Simulation summary

With HSE06 hybrid DFT, we obtain for LiGaSiF6 in P312 a theoretical direct band gap of 6.08 eV and a theoretical band gap in the presence of spin-orbit coupling of 5.86 eV. Calculations on monoclinic AlMg$_{3}$Ca$_{6}$ in P2$_{1}$/m with r2SCAN meta-GGA yield a K$_{0}$ of 24 GPa. Calculations on orthorhombic RuTaSi in Pnma with r2SCAN meta-GGA yield an average Ta Bader charge of 1.35 e, an average Ru Bader charge of -1.15 e and an average Si Bader charge of -0.20 e. With r2SCAN meta-GGA, we obtain for β-yttrium disilicate a m* of holes at 31° from the a-axis of 1.8 m_e, a m*$_{h}$,b of 5.2 m_e and a valence-band hole effective mass at an angle of 31° to the reciprocal axis c* of 5.3 m_e. Calculations on orthorhombic BiAuAg$_{4}$ in Pmma with r2SCAN meta-GGA yield a ρλ along the worst axis of 22.7 ×10⁻¹⁶ Ω m². With r2SCAN meta-GGA, we obtain for orthorhombic ZnAuBa in Immm a spectral width of the indefinite-permittivity range of 0.00 eV and a mean interband ε″ (800–2500 nm) of 28. Calculations on cubic ThSrF$_{6}$ in Fm-3m with r2SCAN meta-GGA yield an electron density-of-states effective mass of 0.68 m_e, a N$_{c}$ at 300 K of 1.4e+19 cm⁻³, a splitting between the lowest and second-lowest conduction bands of 0.15 eV, a hole effective mass m$_{p}$* of 2.3 m_e, a m$_{dh}$* of 24 m_e and a valence band effective density of states N$_{v}$ at 300 K of 2.9e+21 cm⁻³. With r2SCAN meta-GGA, we obtain for orthorhombic ZnSrP$_{2}$ in Pnma an absorptive part of the interband relative permittivity at 3 eV of 7.6 and an absorptive part of the interband relative permittivity at 5 eV of 14.